ordered BaHf0.5Zr0.5O3 [Fm-3m], (001)-plane biaxial strain: +1%
functional: GGA-PBEsol
mean atomic volume: 14.7 Å³/atom

ZrSi5N8 [Pm]
functional: MACE-MPA-0 (machine-learned potential)
mean atomic volume: 11.6 Å³/atom

CdZnF4 [Cmmm]
functional: GGA-PBEsol
mean atomic volume: 13.4 Å³/atom

AlBi2FeO6 [R3], (0001)-plane biaxial strain: -2%
functional: PET-OMat-S (machine-learned potential)
remark: not the ground state
mean atomic volume: 11.8 Å³/atom

BiNa3 [Fm-3m]
functional: GGA-PBEsol
mean atomic volume: 27.4 Å³/atom

Ti8CN3 [C222], +1% biaxial strain in the (001) plane
functional: GGA-PBEsol
mean atomic volume: 12.7 Å³/atom

Sn5Si7 [Cm]
functional: PET-MAD-S 1.6 (machine-learned potential)
mean atomic volume: 25.8 Å³/atom

HfTi2VO8 [Cmmm], +0.8% biaxial strain in the (010) plane
functional: PET-OMat-S (machine-learned potential)
mean atomic volume: 11.3 Å³/atom

CsBa2V3O10 [P4/mmm]
functional: PBE+U
mean atomic volume: 14.5 Å³/atom

Al3C6Zr4 [P6_3/mmc], +3% [0001] uniaxial strain
functional: r²SCAN
mean atomic volume: 12.6 Å³/atom

CoNi2Si6 [Immm], (001)-plane biaxial strain: -1.5%
functional: r²SCAN
mean atomic volume: 12.5 Å³/atom

Ag9GaIn2 [P2/m]
functional: GGA-PBEsol
mean atomic volume: 17.3 Å³/atom